DFT (PBEsol) gives NaK2Cs3As2 (C2/m) (remark: doubtful: the cell and its end members may not have kept one structure) an energy of mixing from Cs3Na3As2 and Cs3K3As2 in the R-3m structure of -13.03 meV/atom.